Relaxed structures from a DFT study of interstitial H near the interface of SiO2 on the polar faces of 4H-SiC (model 3)

They can include metastable forms and reference structures, such as a clean host or a free molecule. Learned potentials proposed many of the starting structures, and made any amorphous part.

A periodic cell (C91H9O62Si119, charge -1), relaxed in r2SCAN:
281
Lattice="11.0972 0 0 -0.4268 11.089 0 -0.2774 0.1456 26.3739" pbc="T T T"
C 4.122 4.498 0.601
C 3.279 7.479 0.568
C 0.035 0.06 0.724
C 8.03 0.791 0.664
C 5.028 1.529 0.692
C 10.128 3.017 0.722
C 7.133 3.766 0.67
C 1.16 5.214 0.719
C 5.507 9.645 0.663
C 1.957 2.181 0.751
C 9.29 5.967 0.767
C 6.317 6.71 0.753
C 0.333 8.175 0.769
C 8.503 8.985 0.799
C 2.415 10.415 0.814
Si 3.712 2.753 1.236
Si 9.773 1.268 1.269
Si 6.735 2.03 1.306
Si 0.728 3.497 1.334
Si 8.848 4.248 1.315
Si 5.849 4.986 1.303
Si 2.86 5.742 1.273
Si -0.106 6.446 1.335
Si 8.036 7.207 1.349
Si 5.014 7.939 1.294
Si 2.039 8.662 1.344
Si 4.184 10.887 1.274
Si 10.22 9.455 1.38
Si 7.172 10.184 1.363
Si 1.62 0.531 1.625
C 9.724 1.29 3.193
C 6.725 2.026 3.193
C 3.718 2.761 3.163
C 0.748 3.486 3.225
C 8.847 4.238 3.208
C 5.859 4.985 3.191
C 2.868 5.747 3.18
C -0.106 6.409 3.193
C 8.045 7.226 3.232
C 5.026 7.941 3.19
C 2.101 8.678 3.196
C 10.129 9.471 3.224
C 7.154 10.17 3.233
C 4.172 10.898 3.189
C 1.604 0.506 3.413
Si 6.296 0.303 3.838
Si 8.437 2.517 3.827
Si 5.433 3.26 3.81
Si 2.455 4.017 3.816
Si 10.565 4.728 3.837
Si 7.585 5.494 3.826
Si 4.569 6.219 3.819
Si 6.742 8.426 3.836
Si 3.756 9.172 3.835
Si 8.87 10.665 3.849
Si 3.324 1.038 3.873
Si 0.322 1.773 3.894
Si 1.542 7.017 3.881
Si 9.827 7.728 3.889
Si 0.736 9.759 3.959
H 0.345 8.186 4.484
C 6.3 0.297 5.737
C 8.436 2.515 5.731
C 5.443 3.258 5.716
C 2.464 3.999 5.73
C 10.573 4.741 5.745
C 7.578 5.476 5.731
C 4.591 6.217 5.725
C 6.721 8.43 5.739
C 3.742 9.175 5.745
C 3.33 1.047 5.768
C 0.32 1.791 5.783
C 1.627 6.939 5.784
C 9.704 7.693 5.789
C 0.765 9.92 5.84
C 8.867 10.652 5.754
Si 6.724 2.024 6.342
Si 8.866 4.247 6.347
Si 5.868 4.986 6.34
Si 1.612 0.559 6.401
Si 9.714 1.285 6.373
Si 3.741 2.773 6.359
Si 0.757 3.517 6.373
Si 2.894 5.717 6.373
Si -0.093 6.468 6.386
Si 8.004 7.201 6.365
Si 5.014 7.938 6.359
Si 2.04 8.671 6.408
Si 10.145 9.417 6.409
Si 7.158 10.15 6.359
Si 4.17 10.893 6.372
C 6.722 2.019 8.232
C 8.873 4.249 8.238
C 5.865 4.985 8.236
C 1.608 0.56 8.306
C 9.717 1.281 8.258
C 3.736 2.773 8.251
C 0.763 3.515 8.274
C 2.889 5.72 8.275
C -0.089 6.473 8.286
C 8.01 7.202 8.259
C 5.01 7.933 8.26
C 2.039 8.676 8.306
C 10.143 9.423 8.31
C 7.157 10.141 8.257
C 4.163 10.892 8.264
Si 7.158 3.754 8.832
Si 10.991 0.06 8.928
Si 8.01 0.782 8.858
Si 5.005 1.536 8.867
Si 2.042 2.285 8.918
Si 10.148 3.005 8.871
Si 4.156 4.488 8.888
Si 1.183 5.239 8.911
Si 9.299 5.98 8.88
Si 6.307 6.712 8.868
Si 3.308 7.438 8.921
Si 0.33 8.197 8.943
Si 8.442 8.915 8.918
Si 5.445 9.657 8.88
Si 2.458 10.404 8.916
C 8.002 0.77 10.738
C 7.162 3.755 10.703
C -0.114 0.067 10.847
C 4.994 1.535 10.759
C 2.045 2.291 10.834
C 10.149 2.994 10.758
C 4.147 4.489 10.788
C 1.176 5.242 10.819
C 9.316 5.984 10.772
C 6.315 6.715 10.753
C 3.299 7.434 10.839
C 8.453 8.906 10.84
C 5.442 9.651 10.773
C 2.455 10.408 10.817
C 0.335 8.211 10.872
Si 6.722 2.022 11.285
Si 8.88 4.247 11.313
Si 5.875 4.986 11.311
Si 1.606 0.561 11.441
Si 9.667 1.294 11.427
Si 0.739 3.517 11.415
Si 8.022 7.16 11.438
Si 5.023 7.92 11.394
Si 7.153 10.139 11.389
Si 4.171 10.892 11.392
Si 3.761 2.78 11.469
Si 2.872 5.703 11.476
Si -0.087 6.48 11.465
Si 2.049 8.698 11.494
Si 10.148 9.439 11.516
C 6.716 2.002 13.099
C 8.906 4.259 13.139
C 5.857 4.991 13.131
C 1.606 0.593 13.33
C 0.709 3.522 13.3
C 5.028 7.887 13.273
C 7.139 10.116 13.269
C 4.19 10.888 13.281
C 9.613 1.304 13.358
C 2.865 5.681 13.444
C -0.063 6.492 13.391
C 8.027 7.115 13.372
C 2.08 8.726 13.437
C 3.792 2.786 13.457
C 10.154 9.465 13.488
Si 6.322 0.338 13.775
Si 0.239 1.799 13.847
Si 3.361 1.029 13.922
Si 8.284 2.658 13.865
Si 5.648 3.305 13.897
Si 10.514 4.764 13.89
Si 7.537 5.271 13.888
Si 4.633 6.145 13.867
Si 6.74 8.358 13.85
Si 2.389 3.919 14.048
Si 1.65 7 14.04
Si 9.715 7.688 14.023
Si 3.854 9.166 13.969
Si 8.777 10.667 14.004
Si 0.806 9.998 14.073
C 7.165 3.732 15.117
O 6.437 0.557 15.396
O 3.423 0.85 15.549
O 0.092 1.866 15.463
O 10.215 4.831 15.526
O 4.853 5.949 15.482
H 9.702 7.654 15.507
O 6.703 8.26 15.479
O 4.221 9.147 15.607
O 8.454 10.685 15.642
O 2.049 3.641 15.687
O 1.768 7.195 15.683
O 1.013 10.246 15.724
H 7.172 3.725 16.203
Si 1.013 2.648 16.528
Si 5.545 8.75 16.501
Si 7.103 11.107 16.457
Si 2.4 0.171 16.599
Si 10.514 4.881 17.11
Si 4.711 6.049 17.077
Si 1.864 6.754 17.235
O 1.705 1.448 17.348
O 6.295 9.955 17.29
O 7.899 1.208 17.468
O -0.001 3.426 17.523
O 0.594 5.865 17.52
O 3.178 5.871 17.5
O 5.21 7.535 17.517
O 5.514 4.859 17.796
O 2.73 10.533 17.814
O 9.322 5.493 18.028
O 1.831 7.856 18.419
Si 7.6 1.667 18.966
O 7.042 3.182 19.02
Si 5.725 4.103 19.207
Si 9.631 6.267 19.449
O 10.512 7.648 19.428
Si 2.587 10.53 19.427
O 4.469 3.171 19.626
O 6.524 0.683 19.691
Si 0.915 8.218 19.721
O 8.997 1.6 19.781
O 1.161 9.831 19.835
O 3.838 9.615 19.919
O 8.18 6.673 20.012
O 3.07 0.937 20.063
O 5.974 5.225 20.339
O 10.429 5.17 20.354
O 5.893 7.88 20.502
Si 3.847 2.181 20.764
Si 6.774 6.556 20.789
Si 4.784 8.932 21.042
O 1.366 7.623 21.168
Si 6.279 0.603 21.306
Si 9.057 1.685 21.39
O 5.027 1.548 21.677
O 2.915 3.047 21.748
O 9.416 3.186 21.821
Si 10.358 4.492 21.822
O 5.582 10.161 21.755
O 10.128 0.653 21.997
O 7.604 1.239 21.98
O 3.825 8.114 22.038
O 2.792 5.691 22.078
Si 2.475 7.268 22.3
O 0.693 4.139 22.448
O 7.102 6.385 22.366
Si 2.297 4.251 22.63
O 9.637 5.566 22.765
O 8.742 9.637 23.241
Si 8.25 5.997 23.43
Si 9.503 11.057 23.446
O 2.02 7.59 23.853
O -0.123 11.038 24.104
O 2.711 4.186 24.204
O 8.662 7.283 24.291
O 9.022 0.837 24.448
Si 8.046 8.745 24.404
O 7.765 4.904 24.481
O 6.439 8.618 24.485
O 5.278 4.127 24.6
O 7.139 2.428 24.655
O 4.083 6.399 24.733
O 3.959 9.108 24.669
O 5.96 11.102 24.653
Si 3.921 4.822 25.114
Si 3.176 7.724 25.05
Si 7.59 0.991 25.191
Si 6.755 3.873 25.198
Si 5.382 9.673 25.185
Si 0.827 0.413 25.559
O 1.362 1.988 25.694
O 8.513 9.45 25.767
O 1.756 10.577 25.759
H 4.755 1.661 25.967
H 9.888 3.189 25.998
H 0.853 5.334 25.993
H 6.063 6.852 26.032
H 0.054 8.335 26.044
H 9.022 6.123 26.053

A periodic cell (C91H9O62Si119, charge -1), relaxed in r2SCAN:
281
Lattice="11.0972 0 0 -0.4268 11.089 0 -0.2774 0.1456 26.3739" pbc="T T T"
C 4.123 4.498 0.589
C 3.27 7.489 0.575
C 0.035 0.058 0.732
C 8.03 0.792 0.663
C 5.028 1.528 0.688
C 1.956 2.191 0.733
C 10.126 3.016 0.72
C 7.134 3.768 0.667
C 1.151 5.225 0.728
C 6.306 6.712 0.74
C 5.507 9.648 0.666
C 9.294 5.97 0.777
C 0.329 8.178 0.774
C 8.507 8.988 0.806
C 2.413 10.415 0.826
Si 3.714 2.755 1.225
Si 9.771 1.268 1.272
Si 6.735 2.03 1.306
Si 0.723 3.504 1.328
Si 8.849 4.247 1.319
Si 5.848 4.985 1.297
Si 2.863 5.74 1.252
Si 8.023 7.206 1.326
Si 5.008 7.944 1.294
Si 4.186 10.887 1.278
Si -0.108 6.461 1.358
Si 2.024 8.663 1.365
Si 10.227 9.45 1.398
Si 7.173 10.187 1.366
Si 1.624 0.553 1.604
C 9.728 1.278 3.192
C 6.726 2.023 3.191
C 3.722 2.764 3.151
C 0.745 3.505 3.218
C 8.854 4.24 3.208
C 5.857 4.982 3.182
C 2.887 5.729 3.154
C -0.1 6.464 3.234
C 8.007 7.218 3.204
C 5.004 7.943 3.187
C 2.036 8.669 3.244
C 7.164 10.165 3.233
C 4.167 10.889 3.189
C 10.175 9.429 3.267
C 1.614 0.556 3.386
Si 6.299 0.298 3.846
Si 8.44 2.512 3.835
Si 5.436 3.258 3.813
Si 2.457 4.004 3.819
Si 7.575 5.478 3.829
Si 4.581 6.217 3.823
Si 6.719 8.433 3.842
Si 3.342 1.051 3.877
Si 0.311 1.8 3.9
Si 10.566 4.746 3.868
Si 1.613 6.941 3.857
Si 9.715 7.697 3.864
Si 3.734 9.169 3.867
Si 0.767 9.899 3.93
Si 8.882 10.652 3.88
C 6.299 0.292 5.737
C 8.438 2.513 5.731
C 5.443 3.256 5.712
C 2.465 3.996 5.724
C 7.575 5.472 5.726
C 4.591 6.214 5.721
C 1.639 6.924 5.723
C 9.677 7.687 5.729
C 6.711 8.428 5.735
C 3.333 1.049 5.763
C 0.319 1.799 5.779
C 10.577 4.762 5.755
C 3.718 9.168 5.756
C 0.77 9.95 5.778
C 8.88 10.637 5.766
Si 6.726 2.02 6.344
Si 5.868 4.984 6.343
Si 1.611 0.564 6.393
Si 9.715 1.274 6.377
Si 3.743 2.772 6.362
Si 0.75 3.529 6.378
Si 8.875 4.251 6.35
Si 2.891 5.718 6.363
Si -0.079 6.542 6.416
Si 8 7.2 6.356
Si 4.999 7.942 6.364
Si 1.965 8.651 6.433
Si 10.196 9.366 6.434
Si 7.167 10.147 6.364
Si 4.164 10.882 6.376
H 0.328 8.176 7.048
C 6.72 2.018 8.23
C 3.735 2.771 8.248
C 8.865 4.244 8.237
C 5.863 4.983 8.233
C 8.016 7.202 8.249
C 1.605 0.551 8.296
C 9.714 1.286 8.258
C 0.765 3.505 8.272
C 2.882 5.723 8.264
C -0.101 6.421 8.314
C 5.016 7.929 8.258
C 2.079 8.685 8.329
C 10.114 9.449 8.331
C 7.149 10.14 8.256
C 4.164 10.896 8.263
Si 7.155 3.75 8.831
Si 10.983 0.063 8.934
Si 8.009 0.78 8.858
Si 5.005 1.535 8.866
Si 2.04 2.277 8.913
Si 10.146 3.006 8.87
Si 4.152 4.49 8.883
Si 1.179 5.227 8.918
Si 9.297 5.969 8.887
Si 6.312 6.712 8.864
Si 3.314 7.439 8.925
Si 0.329 8.191 8.858
Si 8.437 8.92 8.923
Si 5.441 9.657 8.879
Si 2.464 10.402 8.921
C 8.002 0.769 10.736
C 7.16 3.753 10.701
C 6.315 6.714 10.749
C -0.114 0.07 10.85
C 4.994 1.534 10.757
C 2.044 2.288 10.829
C 10.147 2.995 10.757
C 4.146 4.488 10.783
C 1.179 5.238 10.822
C 9.31 5.982 10.776
C 3.3 7.428 10.841
C 8.448 8.903 10.842
C 5.439 9.65 10.771
C 2.453 10.411 10.82
C 0.334 8.21 10.85
Si 6.721 2.021 11.283
Si 8.878 4.248 11.313
Si 5.873 4.985 11.307
Si 1.605 0.56 11.443
Si 9.667 1.294 11.426
Si 0.739 3.516 11.414
Si 8.02 7.159 11.44
Si 5.021 7.918 11.392
Si 7.152 10.137 11.389
Si 4.168 10.891 11.392
Si 3.759 2.779 11.464
Si 2.872 5.701 11.477
Si -0.086 6.489 11.452
Si 2.038 8.694 11.481
Si 10.155 9.431 11.503
C 6.715 2.002 13.097
C 8.905 4.257 13.14
C 5.856 4.99 13.128
C 1.606 0.593 13.332
C 0.708 3.52 13.3
C 5.028 7.887 13.272
C 7.138 10.115 13.269
C 4.189 10.887 13.281
C 9.611 1.304 13.358
C 2.866 5.68 13.446
C -0.064 6.491 13.385
C 8.025 7.114 13.374
C 2.079 8.725 13.434
C 3.791 2.785 13.453
C 10.153 9.464 13.484
Si 6.321 0.338 13.774
Si 0.238 1.798 13.847
Si 3.36 1.029 13.92
Si 8.283 2.657 13.864
Si 5.646 3.304 13.893
Si 10.514 4.765 13.886
Si 7.536 5.271 13.886
Si 4.632 6.145 13.865
Si 6.739 8.358 13.85
Si 2.388 3.918 14.046
Si 1.647 6.999 14.035
Si 9.716 7.688 14.019
Si 3.85 9.165 13.965
Si 8.778 10.664 14
Si 0.805 9.995 14.069
C 7.161 3.732 15.116
O 6.438 0.559 15.395
O 3.424 0.853 15.548
O 0.089 1.865 15.464
O 10.22 4.833 15.525
O 4.856 5.95 15.482
H 9.703 7.652 15.504
O 6.701 8.263 15.48
O 4.218 9.148 15.605
O 8.454 10.684 15.641
O 2.049 3.64 15.687
O 1.763 7.191 15.681
O 1.015 10.245 15.723
H 7.168 3.725 16.201
Si 1.013 2.647 16.526
Si 5.542 8.754 16.498
Si 7.103 11.107 16.453
Si 2.4 0.17 16.594
Si 10.517 4.881 17.107
Si 4.712 6.054 17.076
Si 1.864 6.753 17.231
O 1.704 1.446 17.348
O 6.292 9.959 17.29
O 7.903 1.206 17.467
O 0.001 3.426 17.524
O 0.595 5.864 17.529
O 3.179 5.872 17.501
O 5.207 7.541 17.518
O 5.517 4.87 17.804
O 2.732 10.534 17.812
O 9.323 5.491 18.027
O 1.832 7.857 18.416
Si 7.602 1.668 18.962
O 7.044 3.183 19.02
Si 5.73 4.106 19.208
Si 9.633 6.268 19.444
O 10.512 7.65 19.428
Si 2.589 10.531 19.422
O 4.473 3.173 19.627
O 6.528 0.684 19.692
Si 0.916 8.22 19.715
O 8.998 1.605 19.782
O 1.163 9.832 19.835
O 3.84 9.616 19.92
O 8.183 6.674 20.014
O 3.073 0.937 20.063
O 5.982 5.22 20.35
O 10.429 5.172 20.355
O 5.893 7.877 20.508
Si 3.851 2.181 20.76
Si 6.778 6.555 20.792
Si 4.785 8.934 21.041
O 1.365 7.626 21.166
Si 6.281 0.603 21.305
Si 9.056 1.691 21.39
O 5.029 1.548 21.678
O 2.92 3.05 21.746
O 9.415 3.191 21.827
Si 10.36 4.495 21.82
O 5.584 10.161 21.756
O 10.13 0.659 21.999
O 7.606 1.238 21.984
O 3.824 8.119 22.041
O 2.791 5.696 22.084
Si 2.472 7.274 22.297
O 0.696 4.136 22.445
O 7.11 6.391 22.371
Si 2.299 4.252 22.624
O 9.648 5.571 22.77
O 8.736 9.64 23.245
Si 8.26 6.001 23.431
Si 9.5 11.059 23.443
O 2.015 7.602 23.851
O -0.126 11.021 24.105
O 2.715 4.185 24.2
O 8.668 7.285 24.301
Si 8.053 8.747 24.415
O 9.027 0.84 24.452
O 7.779 4.905 24.485
O 6.447 8.62 24.505
O 5.288 4.146 24.592
O 7.137 2.431 24.655
O 4.072 6.409 24.739
O 3.961 9.114 24.672
O 5.963 11.104 24.654
Si 3.167 7.737 25.049
Si 3.923 4.827 25.104
Si 7.592 0.994 25.19
Si 6.761 3.879 25.194
Si 5.385 9.677 25.189
Si 0.821 0.398 25.556
O 1.358 1.974 25.682
O 8.532 9.451 25.777
O 1.748 10.556 25.771
H 4.759 1.654 25.964
H 9.882 3.184 25.995
H 0.818 5.362 26.003
H 6.038 6.854 26.019
H 9.056 6.122 26.063
H 0.051 8.336 26.05

A periodic cell (C91H9O62Si119, charge +1), relaxed in r2SCAN:
281
Lattice="11.0972 0 0 -0.4268 11.089 0 -0.2774 0.1456 26.3739" pbc="T T T"
C 4.118 4.492 0.591
C 3.266 7.482 0.577
C 0.034 0.05 0.735
C 8.028 0.786 0.656
C 5.024 1.522 0.684
C 1.955 2.179 0.737
C 10.126 3.007 0.714
C 7.129 3.761 0.662
C 1.153 5.213 0.722
C 6.298 6.703 0.735
C 5.502 9.644 0.662
C 9.291 5.96 0.769
C 0.327 8.169 0.773
C 8.501 8.979 0.797
C 2.41 10.406 0.83
Si 3.712 2.749 1.217
Si 2.863 5.735 1.245
Si 9.766 1.259 1.254
Si 6.733 2.024 1.29
Si 0.723 3.491 1.315
Si 8.842 4.235 1.298
Si 5.842 4.976 1.283
Si -0.107 6.445 1.329
Si 8.014 7.197 1.296
Si 5.003 7.94 1.279
Si 7.166 10.183 1.347
Si 4.184 10.881 1.265
Si 2.024 8.653 1.357
Si 10.222 9.444 1.376
Si 1.62 0.54 1.603
C 9.726 1.271 3.189
C 6.722 2.018 3.185
C 3.719 2.756 3.152
C 0.745 3.492 3.214
C 8.85 4.231 3.2
C 5.853 4.976 3.18
C 2.879 5.725 3.165
C -0.103 6.445 3.224
C 7.989 7.206 3.192
C 5.002 7.939 3.184
C 7.16 10.161 3.227
C 4.163 10.884 3.187
C 2.031 8.661 3.254
C 10.165 9.412 3.269
C 1.609 0.539 3.398
Si 6.294 0.297 3.834
Si 8.433 2.504 3.821
Si 5.433 3.252 3.805
Si 2.457 3.995 3.814
Si 10.562 4.721 3.839
Si 7.569 5.465 3.813
Si 4.58 6.212 3.816
Si 9.691 7.665 3.765
Si 6.712 8.434 3.824
Si 3.737 9.167 3.847
Si 3.342 1.045 3.872
Si 0.307 1.789 3.892
Si 1.608 6.935 3.852
Si 0.762 9.888 3.923
Si 8.871 10.65 3.852
H 10.707 8.207 5.467
C 6.296 0.296 5.732
C 8.431 2.516 5.725
C 5.449 3.261 5.709
C 2.465 3.997 5.723
C 10.575 4.711 5.742
C 7.6 5.496 5.718
C 4.591 6.218 5.717
C 9.771 7.67 5.724
C 6.732 8.435 5.726
C 3.738 9.171 5.747
C 3.331 1.045 5.762
C 0.321 1.781 5.777
C 1.606 6.942 5.758
C 0.748 9.899 5.817
C 8.852 10.663 5.756
Si 6.721 2.023 6.347
Si 5.871 4.989 6.344
Si 1.619 0.564 6.405
Si 9.71 1.307 6.384
Si 3.748 2.776 6.366
Si 0.769 3.498 6.384
Si 8.864 4.239 6.355
Si 2.897 5.714 6.372
Si -0.058 6.377 6.418
Si 7.983 7.213 6.372
Si 5.013 7.934 6.367
Si 2.047 8.664 6.417
Si 7.141 10.159 6.372
Si 4.17 10.895 6.381
Si 10.126 9.55 6.49
C 6.723 2.019 8.228
C 3.739 2.773 8.246
C 8.874 4.249 8.234
C 5.871 4.988 8.228
C 8.032 7.212 8.237
C 1.609 0.555 8.297
C 9.718 1.283 8.258
C 0.767 3.511 8.272
C 2.889 5.723 8.262
C -0.086 6.467 8.284
C 5.016 7.935 8.254
C 2.039 8.674 8.299
C 10.144 9.426 8.327
C 7.157 10.143 8.256
C 4.164 10.892 8.261
Si 7.159 3.752 8.839
Si 8.008 0.787 8.87
Si 5.007 1.537 8.876
Si 2.049 2.285 8.926
Si 10.151 3.006 8.882
Si 4.16 4.489 8.891
Si 1.193 5.231 8.926
Si 9.303 5.973 8.89
Si 6.311 6.713 8.868
Si 3.313 7.436 8.928
Si 8.435 8.923 8.938
Si 5.444 9.659 8.89
Si 2.462 10.404 8.925
Si 10.996 0.078 8.954
Si 0.341 8.192 8.957
C 8.005 0.771 10.738
C 7.164 3.755 10.699
C 6.324 6.717 10.743
C 4.996 1.536 10.757
C 2.048 2.29 10.83
C 10.15 2.995 10.757
C 4.15 4.491 10.781
C 1.18 5.242 10.818
C 9.319 5.985 10.768
C 3.302 7.434 10.833
C 8.456 8.907 10.84
C 5.444 9.652 10.771
C 2.456 10.408 10.814
C -0.112 0.069 10.851
C 0.338 8.21 10.868
Si 6.723 2.023 11.293
Si 8.88 4.247 11.32
Si 5.878 4.987 11.314
Si 9.666 1.297 11.44
Si 0.742 3.516 11.423
Si 8.025 7.16 11.449
Si 5.027 7.921 11.399
Si 7.154 10.142 11.399
Si 4.173 10.894 11.4
Si 1.611 0.563 11.452
Si 3.765 2.782 11.477
Si 2.877 5.703 11.486
Si -0.084 6.479 11.475
Si 2.054 8.699 11.502
Si 10.151 9.44 11.529
C 6.718 2.003 13.1
C 8.907 4.26 13.138
C 5.86 4.993 13.127
C 1.609 0.595 13.33
C 0.711 3.523 13.299
C 5.031 7.887 13.269
C 7.142 10.116 13.269
C 4.192 10.889 13.279
C 9.615 1.305 13.36
C 2.868 5.682 13.44
C -0.06 6.492 13.39
C 8.03 7.116 13.371
C 2.083 8.728 13.431
C 3.795 2.788 13.453
C 10.157 9.466 13.485
Si 6.324 0.34 13.783
Si 3.364 1.031 13.928
Si 0.242 1.801 13.855
Si 8.285 2.66 13.871
Si 5.65 3.307 13.899
Si 10.514 4.763 13.898
Si 7.538 5.271 13.892
Si 4.636 6.145 13.874
Si 6.741 8.358 13.857
Si 1.654 7.002 14.045
Si 9.718 7.688 14.028
Si 3.857 9.167 13.972
Si 8.779 10.667 14.011
Si 2.39 3.92 14.053
Si 0.811 9.999 14.079
C 7.165 3.736 15.117
O 6.447 0.56 15.396
O 3.427 0.85 15.548
O 0.093 1.872 15.465
O 10.203 4.826 15.523
O 4.858 5.942 15.482
H 9.704 7.657 15.51
O 6.702 8.255 15.48
O 4.226 9.15 15.601
O 8.456 10.681 15.641
O 2.051 3.641 15.682
O 1.781 7.206 15.677
O 1.019 10.249 15.721
H 7.17 3.73 16.203
Si 1.016 2.652 16.535
Si 5.545 8.749 16.507
Si 7.108 11.107 16.465
Si 2.405 0.171 16.606
Si 10.507 4.885 17.112
Si 4.708 6.045 17.082
Si 1.865 6.758 17.234
O 1.709 1.45 17.347
O 6.296 9.955 17.289
O 7.91 1.209 17.467
O 0.004 3.435 17.523
O 0.58 5.884 17.493
O 3.171 5.862 17.488
O 5.2 7.535 17.515
O 5.515 4.863 17.803
O 2.734 10.53 17.816
O 9.315 5.491 18.028
O 1.835 7.853 18.42
Si 7.605 1.668 18.965
O 7.042 3.18 19.016
Si 5.728 4.1 19.212
Si 9.625 6.27 19.448
O 10.51 7.647 19.422
Si 2.587 10.529 19.431
O 4.469 3.169 19.628
O 6.537 0.676 19.692
Si 0.91 8.22 19.715
O 9.002 1.61 19.782
O 1.159 9.83 19.834
O 3.837 9.611 19.924
O 8.178 6.677 20.019
O 3.072 0.934 20.067
O 5.981 5.214 20.353
O 10.422 5.171 20.355
O 5.881 7.87 20.512
Si 3.854 2.176 20.763
Si 6.771 6.553 20.792
Si 4.779 8.931 21.046
O 1.358 7.621 21.166
Si 6.285 0.595 21.304
Si 9.056 1.692 21.388
O 5.037 1.545 21.677
O 2.927 3.043 21.758
O 9.406 3.191 21.837
Si 10.356 4.492 21.818
O 5.583 10.156 21.763
O 10.139 0.666 22
O 7.614 1.222 21.989
O 2.794 5.693 22.092
O 3.816 8.123 22.055
Si 2.467 7.271 22.29
O 0.693 4.131 22.442
O 7.107 6.393 22.376
Si 2.294 4.247 22.618
O 9.652 5.567 22.779
O 8.734 9.638 23.242
Si 8.261 6 23.424
Si 9.503 11.055 23.43
O 2.009 7.59 23.855
O -0.126 11.002 24.106
O 2.7 4.185 24.206
O 8.669 7.279 24.312
Si 8.057 8.741 24.405
O 9.039 0.828 24.463
O 7.774 4.915 24.495
O 6.45 8.615 24.518
O 5.279 4.131 24.598
O 7.146 2.429 24.653
O 3.954 9.113 24.68
O 5.959 11.104 24.656
O 4.079 6.406 24.754
Si 3.163 7.73 25.033
Si 3.914 4.821 25.091
Si 7.596 0.99 25.171
Si 6.76 3.878 25.177
Si 5.382 9.674 25.174
Si 0.822 0.385 25.546
O 1.361 1.959 25.693
O 8.541 9.444 25.777
O 1.743 10.539 25.781
H 4.754 1.65 25.959
H 9.882 3.175 25.988
H 0.83 5.346 25.996
H 6.027 6.846 26.013
H 0.055 8.331 26.049
H 9.046 6.113 26.053
